First-principles data

At the optB88-vdW level, Zr2TiSe6 (P-3m1) shows a formation enthalpy of -1.3 eV per atom.

At the WC level, lacunar spinel Mo$_4$AlS$_8$ (F$\bar{4}$3m, No. 216) (remark: doubtful: the smearing may have much effect on the result) shows a spin polarization P close to the Fermi level of -9.69 % and a maximum local spin moment of 0.125 μ_B.

At the PET-OMat-S (machine-learned potential) level, Ge$_2$Si$_3$C$_3$Sn$_2$ (R3m, No. 160) shows a Voigt–Reuss–Hill shear modulus of 59.40 GPa, an E$_{Hill}$ of 148.6 GPa, a c$_{11}$ of 174.8 GPa, a c$_{12}$ of 56.82 GPa, a c$_{13}$ of 50.33 GPa and a c$_{33}$ of 234.7 GPa.

According to DFT (PBE), PtCuAl$_3$ (P3m1, No. 156) (+2% biaxial strain in the (0001) plane) (remark: without LO-TO splitting) has a maximum zone-center phonon frequency (no LO-TO splitting) of 364 cm^-1.

At the r2SCAN meta-GGA level, Ti$_3$Co$_3$GeSi$_2$ (P$\bar{6}$2m, No. 189) (at 12 GPa) shows a density of states N(E) averaged over approximately E$_F$ ± 0.2 eV of 0.634 states/eV per atom.

At the DFT (PBEsol) level, ordered Ga$_{0.6}$Al$_{0.4}$N (Imm2, No. 44) shows an electron effective mass of 0.22 m_e.

At the DFT (PBE) level, ordered Sn$_{0.1}$Ge$_{0.1}$Si$_{0.8}$ (R3m, No. 160) (+1.5% biaxial strain in the (0001) plane, other dimensions held) shows an E(ε) − E(0) of 5.736 meV atom⁻¹ and an avg. in-plane stress (+ = tension) of 2.752 GPa.

At the DFT (PBE) level, BaCaSn2O6 (P4/mmm) (remark: doubtful) shows a hole conductivity effective mass (directional harmonic mean) of 1.107 m_e.